When the (100) facet of intermetallic ZrMnAl (Amm2, #38) is calculated with PET-MAD, on structures that it relaxed and DFT didn't (remark: on the MnAl2 side of (100), next to Mn), the dissociative adsorption barrier of gas-phase CH₄ (MLIP, on MLIP-relaxed structures) is 0.439 eV, the MLIP activation barrier Ea for dissociation of adsorbed CH₄ at MLIP-optimized geometries is 0.63 eV and the CH₄ dissociation TS energy from a machine-learning potential on structures it optimized is 0.44 eV.